DFT (PBE) run on Ga4Sb3P (P-43m), Te substituting for Sb, 8.33% Te (remark: doubtful) finished: density of states within about 0.4 eV of the Fermi energy = 0.128 states/eV per atom
r2SCAN+rVV10 run on NbTi2CN2 (Imm2) finished: density of states within about 0.4 eV of the Fermi energy = 0.358 states/eV per atom
DFT (PBEsol) run on AlInAsSb (P3m1) finished: density of states within about 0.4 eV of the Fermi energy = 0.084 states/eV per atom
r2SCAN meta-GGA run on delta-MoN (P63mc), neutral He interstitial, 32-atom cell finished: density of states within about 0.4 eV of the Fermi energy = 0.322 states/eV per atom
SCAN run on Pt6GeGa2 (P-6) finished: density of states within about 0.4 eV of the Fermi energy = 0.432 states/eV per atom
PW91 run on fluorite-type Al2Cu (Fm-3m), neutral Al vacancy, 48-atom cell (remark: doubtful) finished: density of states within about 0.4 eV of the Fermi energy = 0.335 states/eV per atom
PBE+U run on OsIrCu2O6 (R-3) finished: density of states within about 0.4 eV of the Fermi energy = 0.613 states/eV per atom
DFT-LDA run on CuMg6Sb (Amm2), indium at the magnesium position (In_{Mg}) (next to 10 Mg and 2 Sb), In doping level: 2.08% finished: density of states within about 0.4 eV of the Fermi energy = 0.367 states/eV per atom